Task: estimate the PET-OMat-S (machine-learned potential) result for FePt3B4 (space group Pm, monoclinic).
Answer: shear modulus (Hill average) 52.82 GPa and Young's modulus (Hill average) 147.7 GPa

Q: What does CHGNet 0.3.0 (machine-learned potential) give for CrFe3O6 (space group R3)?
A: The shear modulus (Hill average) is 54.48 GPa, the Young's modulus (Hill average) is 144.1 GPa, the elastic constant C11 is 218.1 GPa, the elastic constant C12 is 113.3 GPa, the elastic constant C13 is 94.67 GPa and the elastic constant C33 is 183.4 GPa.

Task: estimate the PET-OMat-S (machine-learned potential) result for La2Sn (space group P63/mmc).
Answer: shear modulus (Hill average) 20.33 GPa, Young's modulus (Hill average) 53.17 GPa, elastic constant C11 71.94 GPa, elastic constant C12 45.54 GPa, elastic constant C13 22.85 GPa and elastic constant C33 88.24 GPa

Task: estimate the PET-OMAD-S (machine-learned potential) result for MgAgCu (space group Imma, orthorhombic).
Answer: shear modulus (Hill average) 35.79 GPa and Young's modulus (Hill average) 94.56 GPa